Computed values

CGe₅ in #187, in the Si₅C lattice
functional: PBEsol
density of states within about 0.4 eV of the Fermi energy: 0.170 states/eV per atom

AgAuTeY₂ in #38
functional: r2SCAN-L
density of states within about 0.4 eV of the Fermi energy: 0.874 states/eV per atom
formation energy referenced to the P6̄m2 phases of Y₂Ag₂Te and Y₂Au₂Te: -4.376 meV per atom

HfReS₈Sn₂ in #12
functional: LDA
density of states within about 0.4 eV of the Fermi energy: 0.484 states/eV per atom

InNi₂Sn in #187
functional: HSE06
density of states within about 0.4 eV of the Fermi energy: 0.386 states/eV per atom
highest Γ-point phonon frequency of the simulation cell: 241.3 1/cm

Hf₂PtSe₈Sn in #10, uniaxial strain ε = -2.4% along [100]
functional: vdW-DF-cx
density of states within about 0.4 eV of the Fermi energy: 0.257 states/eV per atom

Ta2NbN3 in Amm2
functional: OFR2
density of states within about 0.4 eV of the Fermi energy: 0.083 states/eV per atom

Ir₈PdPt in #83
functional: r2SCAN+SOC
density of states within about 0.4 eV of the Fermi energy: 1.020 states/eV per atom

Pd3RuSi8 in Pm-3m
functional: HSE06
remark: doubtful
density of states within about 0.4 eV of the Fermi energy: 0.179 states/eV per atom

AlIrRuTa in #160
functional: N12
density of states within about 0.4 eV of the Fermi energy: 0.884 states/eV per atom

N₆V₅W in #189
functional: r²SCAN
density of states within about 0.4 eV of the Fermi energy: 0.232 states/eV per atom
isotropic shear modulus μ (Hill approximation): 286.4 GPa
Young's modulus (Voigt–Reuss–Hill average): 680.4 GPa
highest Γ-point phonon frequency of the simulation cell: 698.2 1/cm
Hill-averaged Poisson ratio: 0.188
polycrystalline longitudinal sound velocity: 9.534 km s⁻¹

AsS₃Sc₄ in #139
functional: r²SCAN
density of states within about 0.4 eV of the Fermi energy: 0.470 states/eV per atom

AgAu₅ in #10
functional: PBEsol
density of states within about 0.4 eV of the Fermi energy: 0.293 states/eV per atom

Ir₂PtRh₃Ti₂ in #69
functional: PBEsol
density of states within about 0.4 eV of the Fermi energy: 0.686 states/eV per atom
isotropic shear modulus μ (Hill approximation): 170.8 GPa
Young's modulus (Voigt–Reuss–Hill average): 427.2 GPa
highest Γ-point phonon frequency of the simulation cell: 261.3 1/cm
formation energy referenced to the P4/mmm phases of TiIrPt₂ and TiIrRh₂: -19.82 meV per atom
Hill-averaged Poisson ratio: 0.251

SrNiO3 in Pm-3m
functional: LAK
density of states within about 0.4 eV of the Fermi energy: 0.814 states/eV per atom
largest local magnetic moment (spin contribution): 0.751 μB

AsCo₄Ni₄P₃ in #107
functional: PBEsol
remark: doubtful: the average over energy may be far from the value at the Fermi level itself, and can even change the other way
density of states within about 0.4 eV of the Fermi energy: 0.397 states/eV per atom

Ti3Ag in Pm-3n
functional: LAK
density of states within about 0.4 eV of the Fermi energy: 1.215 states/eV per atom